Simulation summary

O at an interstitial site (Oᵢ) in nickel monosilicide [Pnma, orthorhombic] (one host Ni atom pushed out of its lattice position) was studied in r2SCAN (remark: another form may be the real one; another form has nearly the same energy), where its distance from the O defect atom to the nearest Ni site of the perfect lattice equals 1.17 Å.
Within r2SCAN, polar orthorhombic (Pca21) Hf₀.₅Zr₀.₅O₂ with Y on 6.25% of the cation sites and Ta on 6.25% of the cation sites ((001) film, -2% biaxial strain, Hf₁₄Zr₁₄Y₂Ta₂O₆₄ SQS cell, homogeneous polarization switching via the tetragonal phase) (remark: not checked against measurements) is found to have an energy barrier to polarisation reversal, ΔEb of 53.8 meV per formula unit, a ΔE between final and initial polarization states, E_final − E_initial, with dopants kept on their original sites of -4.6 meV per formula unit and a c-axis spontaneous polarization, half the polarization change on switching of 57.6 μC/cm².
Re_4 on single-layer WS₂ (minimum-energy configuration found, non-reacted with the surface) was studied in rev-vdW-DF2 (remark: the same calculation in r2SCAN+rVV10 missed its lab check; the intact adatom is only metastable; rests on an intact structure that is metastable against reacting with the surface), where its energy per atom to break the cluster up completely into isolated adatoms on the surface equals 3.05 eV and its energy required to detach a single atom from the cluster onto the bare surface as an isolated adatom equals 4.51 eV.
Within r²SCAN+rVV10, single Pb adatom on a free-standing pristine 1H-MoSe₂ monolayer (as adsorbed) (remark: this method missed its lab check) is found to have an atom–sheet distance, measured from the sheet's mid-plane of 4.39 Å.
a near-interface oxygen interstitial in a-Al₂O₃/bixbyite-In₂O₃(001) (2.7 Å into the amorphous Al2O3 from interface 2, bonded to 1 Al + 1 In + 1 O at charge +2, bonded to 3 Al at charge -2) was studied in HSE06 (remark: one site in one model; its depth differs with its charge; this method missed its lab check), where its Fermi contact coupling of 17O at the atom carrying the most spin, charge state +1 equals -53.2 MHz.
Within B3LYP-D4/C-PCM, the Si–O bond-breaking reaction between the F⁻ ion and Si(OH)₂F-OH under aqueous conditions (1 M etchant, 3 more waters treated explicitly, associative channel) (remark: this method missed its lab check) is found to have an increase in Gibbs energy at 25 °C across the pair of points setting the barrier in ωB97M-V of 74.6 kJ mol⁻¹.
Within r²SCAN+rVV10, perovskite-structured PbTiO₃ ((111) film coherently strained by 0% in plane, Cm space group) (remark: not checked against measurements) is found to have a strain-induced energy change ΔE from the zero-stress state of 31.1 meV per formula unit and an in-plane stress (σxx + σyy)/2 (tensile positive) of 2.3 GPa.
Within HSE06, C substituting for La (C_La) in rhombohedral perovskite LAO (remark: r2SCAN misplaces the host's 4f levels; a charge may not be stable; the host's gap may be too narrow; this method missed its lab check) is found to have a transition level ε(3-/2-) measured from the VBM of 5.35 eV and a transition level ε(3-/2-) measured down from the CBM of 0.13 eV.
Within HSE06 (relaxed in HSE06), substitutional N at the O site in a-InGaZnO with In:Ga:Zn = 1:1:4 (site-averaged value) (remark: a learned potential made the glass; not checked against measurements, and a related check on crystals missed) is found to have an effective electron–electron correlation energy U of 0.18 eV.
the reaction Cr(CO)₄(NH₃)(g) + e⁻ → Cr(CO)₃(NH₃)(g) + CO⁺(g) + 2e⁻ was studied in r²SCAN-D4//ωB97X-D3(BJ) (remark: not checked against measurements), where its minimum energy thermochemically required for the reaction at 0 K equals 15.59 eV.
An added S atom (bonded to 1 Si at 1.99 Å; 1.6 Å into the amorphous SiO2 from the Si0.75Ge0.25/SiO2 interface at the channel's lower face) at a Si dangling bond (backed by two Ge and one O) with added S (charge 0; spin moment 1 μB; 0.8 Å into the amorphous SiO2 from the Si0.75Ge0.25/SiO2 interface at the channel's lower face) in a stack of HfO2/SiO2 on Si0.75Ge0.25(001) strained to Si was studied in PBEsol ΔSCF on HSE06 geometries (remark: atoms' shifts narrowly missed their lab check; one small model of the interface; the alloy is an ordered stand-in; the mean of any spin-split line; includes a move of the unpaired electrons, which photoemission may not show), where its S 2p3/2 core-level energy below the Si₀.₇₅Ge₀.₂₅ valence band maximum, with one-point calibration to experiment equals 160.07 eV.
the elementary reaction HfF₄(ads) + SiCl₃(ads) → HfF₃(ads) + SiCl₃F(ads) on the Si-terminated (210) surface of HfSi in the b < c < a setting was studied in r²SCAN+rVV10//rev-vdW-DF2 (remark: this method puts whole depositions too far uphill), where its ΔEr (each adsorbed species calculated separately) equals 2.18 eV.
cleavage of the Si–C bond in SiF₃-CH₃, a molecular model of low-k organosilicate glass, by the F⁻ ion in water (associative path, 1 extra explicit water, 1 M etchant) was studied in ωB97M-V/SMD//B3LYP-D4 (remark: this method missed its lab check; with so few waters the separated reactants lie too high, so the etchant seems too reactive), where its electronic energy of the pre-reaction complex with respect to the separated reactants equals -9.9 kJ mol⁻¹.
Within r²SCAN+rVV10, the band of the wag of CH2 bonded to two C (mixed with the bend of CH bonded to two C and Ru; C-C stretch of CH bonded to two C and Ru; one mode per cell) at the reacting site after the step O-H* + Ru(EtCp)2 → O-Ru(EtCp)* + EtCpH on hydroxylated α-Al₂O₃(0001) (15.3 bridging OH/nm²) (cell area 1.4 nm²) (remark: not checked against measurements; the product may have lower forms) is found to have an out-of-plane IR intensity per cell of 3.5 km/mol.
Within r2SCAN, planar-constrained hexagonal h-GaN with 12.5% of the cations replaced by Be and 12.5% by Sn (σ = 0, single SQS configuration, Ga₃₆Be₆Sn₆N₄₈) (remark: not checked against measurements) is found to have an a of 3.280 Å and a cell length c of 4.890 Å.
Within r²SCAN+rVV10, single Sn atom on freestanding 1H-MoTe₂ monolayer with one Te vacancy in the top Te layer (adsorbed from above) is found to have a Bader charge of Sn of 0.20 e, a Hirshfeld-partitioned spin magnetization on Sn of 0.21 Bohr magnetons, a net spin moment of 2 Bohr magnetons and a minimum Sn–Mo distance of 2.95 Å.
A C atom (bonded to H, 2 C and Ru; one of 4 alike) of intact adsorbed tricarbonyl(1,3-cyclohexadiene)ruthenium on bare Co(0001) (coverage 1.19 per nm²) was studied in r²SCAN+rVV10, where its C–H bond length equals 1.09 Å, its d_min(C–C) equals 1.42 Å, its largest bonded C–C distance equals 1.51 Å, its C–Ru bond length equals 2.26 Å and its height h above the top non-H atom of the adsorbate-free slab equals 3.8 Å.
A Zn atom (bonded to 4 O; 3.46 Å from the defect) at an O vacancy (charge 0; the missing O was bonded to 1 Ga and 3 Zn; nearest metals Zn at 1.5 Å, Ga at 1.6 Å, Zn at 2.0 Å, Zn at 2.7 Å and Zn at 3.5 Å) in amorphous 1:3:6 indium-gallium-zinc oxide was studied in r2SCAN (remark: not checked against measurements; a learned potential made the glass; with the core hole its sign may differ), where its initial-state contribution to the Zn 1s binding energy shift from the average over Zn atoms in the defect-free film equals -0.17 eV and its ΔEB(Zn 1s, initial state) with respect to the same site in the defect-free cell equals -0.12 eV.
Within LAK ΔSCF on r²SCAN geometries, an O atom (of a hydroxyl; neighbours Zn at 2.04 Å (which has 5 O), Zn at 2.10 Å (4 O), Zn at 2.15 Å (4 O), In at 2.63 Å (4 O); H at 0.988 Å; 0.99 Å from the defect) at interstitial H (charge -1; as a hydroxyl; nearest metals Zn at 2.3 Å, Zn at 2.4 Å, Zn at 2.5 Å, Zn at 2.5 Å and Zn at 2.5 Å) in amorphous In-Zn oxide (In:Zn = 1:3) (remark: a learned potential made the glass; it may ionize in a larger cell; metals trap two of the electrons, and in HSE06 such forms are almost never as stable as charge +1; without the cell's charged background, about 0.2 eV higher per unit of positive charge) is found to have an O 1s binding energy relative to the average for oxygen in the defect-free film of 1.50 eV.
Ca substituting for Nb (Ca_Nb) in ferroelectric lithium niobate [R3c, rhombohedral] was studied in HSE06 (remark: the host's gap is unsure), where its transition level ε(3-/+) measured from the VBM equals 1.73 eV and its transition level ε(3-/+) measured down from the CBM equals 3.40 eV.
Interstitial H in Al2SbAs [P-4m2] (an ordered alloy) was studied in r²SCAN+rVV10, where its Bader charge of the H atom in charge state +1 equals -0.42 e and its Bader charge of the H atom in charge state -1 equals -0.78 e.
Within optB88-vdW//rev-vdW-DF2, the reaction AlH3(N(CH3)3)* → AlH3* + N(CH3)3* on Al-terminated γ-TiAl(110) precovered with 8.8 CH3 per nm² (surface cell area 1.37 nm²) (remark: the same calculation in rev-vdW-DF2 missed its lab check on clean surfaces' barriers; the surface itself rearranges; counts from the reactant's rearranged layer; the search may have missed a lower arrangement of the layer; may include a further rebuilding of the surface; the layer is metastable; only an estimate, as no saddle converged) is found to have a saddle-point energy with respect to the gaseous reactant of -0.84 eV and a transition-state energy relative to that on the clean surface, both referenced to the gas phase of 0.01 eV.
A C atom (in C2H5S; bonded to 2 H, C and S) of reacted EtSH (split into C2H5S (on Zr) and H (on O)) on clean monoclinic ZrO₂(001) surface (θ = 0.93 nm⁻²) was studied in PBEsol ΔSCF on r²SCAN+rVV10 geometries (remark: not checked against measurements; the surface is metastable, as it has a lower form; other products may be lower), where its ΔBE(C 1s) relative to C bonded to 2 H, C and S in gaseous C2H5SH equals -1.27 eV.
The Ba–vacancy complex (Ba_Hf–V_O) in monoclinic hafnia [P2₁/c, monoclinic] (net charge -3, electron spin 1/2, host O site with 3 bonds to Hf averaging 2.08 Å, symmetry close to C1) was studied in PBEsol on HSE06 geometries, where its net spin magnetization summed over all Ba sites equals 0.03 electrons, its net spin magnetization summed over all Hf sites equals 0.64 electrons and its net spin magnetization summed over all O sites equals 0.33 electrons.